Zr5CN4 [R-3m]; DFT-LDA; net magnetic moment μ 0.0 μB/atom
La4ON [No. 129], (001) facet; PET-MAD, on structures that it relaxed and DFT didn't (remark: on the LaO side of (001), N next to La, H to O); E_ads(dissociated NH3, adjacent fragments, MLIP//MLIP) 0.25 eV
SrCrF4 [I4/mcm]; r2SCAN+rVV10; electron effective mass 1.12 m_0
Cs2Lu4MgTe8 [No. 51]; r2SCAN+rVV10; formation energy from the elements -1.5 eV/atom